Simulation summary

Compound, Symmetry, Functional, Result
thallium indium disulfide (TlInS2), No. 194, "r2SCAN+rVV10, averaged at 300 K", average effective mass of holes 0.40 mₑ
SnP2S6, No. 146, "r2SCAN+rVV10, averaged at 300 K", average effective mass of holes 1.169 mₑ
Li4SrN2, No. 141, "r2SCAN+rVV10, averaged at 300 K", average effective mass of holes 4.69 mₑ
InGa3AsP3, Cm, "r2SCAN+rVV10, averaged at 300 K", average effective mass of holes 0.31 mₑ
Cd3SnSe5, No. 21, "r2SCAN+rVV10, averaged at 300 K", average effective mass of holes 1.02 mₑ
YGeSbO6, No. 149, "a calculation of effective masses (r2SCAN on HSE06's structure, without spin-orbit coupling)", "average effective mass of holes 4.62 mₑ; m*_DOS,e 0.43 mₑ; effective electron mass m_n* in the direction of lowest mass 0.40 mₑ; electron effective mass in the heaviest direction 0.51 mₑ; energy separation to the next conduction band at the CBM 2.76 eV; valence-band DOS effective mass 14.20 mₑ"
AgI, Cmcm, "r2SCAN+rVV10, averaged at 300 K", average effective mass of holes 0.54 mₑ
RbCu3S2, No. 12, "r2SCAN+rVV10, averaged at 300 K", average effective mass of holes 0.82 mₑ
α-lithia, -, "a calculation of effective masses (r2SCAN on HSE06's structure, without spin-orbit coupling)", "average effective mass of holes 2.17 mₑ; m*_DOS,e 1.12 mₑ; effective electron mass m_n* in the direction of lowest mass 0.52 mₑ; electron effective mass in the heaviest direction 0.52 mₑ; energy separation to the next conduction band at the CBM 5.00 eV; valence-band DOS effective mass 7.13 mₑ"
Zn2AlPS2, No. 44, "r2SCAN+rVV10, averaged at 300 K", average effective mass of holes 0.56 mₑ
LiBeSb, F-43m, "r2SCAN, averaged at 300 K", average effective mass of holes 0.24 mₑ
SrBeO2, No. 167, "r2SCAN, averaged at 300 K", average effective mass of holes 4.28 mₑ
RbNbS2, No. 160, "r2SCAN+rVV10, averaged at 300 K", average effective mass of holes 0.51 mₑ
barium tellurite (BaTeO3), No. 2, "r2SCAN, averaged at 300 K", average effective mass of holes 1.77 mₑ
NaGaTe2, I4/mcm, "a calculation of effective masses (r2SCAN on HSE06+D3's structure, without spin-orbit coupling)", "average effective mass of holes 0.49 mₑ; m*_DOS,e 0.20 mₑ; effective electron mass m_n* in the direction of lowest mass 0.19 mₑ; electron effective mass in the heaviest direction 0.21 mₑ; energy separation to the next conduction band at the CBM 3.20 eV; valence-band DOS effective mass 1.37 mₑ"
CdGa2SiAs4, No. 121, "a calculation of effective masses (r2SCAN on HSE06's structure, without spin-orbit coupling)", "average effective mass of holes 0.36 mₑ; m*_DOS,e 0.06 mₑ; effective electron mass m_n* in the direction of lowest mass 0.06 mₑ; electron effective mass in the heaviest direction 0.07 mₑ; energy separation to the next conduction band at the CBM 0.87 eV; valence-band DOS effective mass 0.44 mₑ"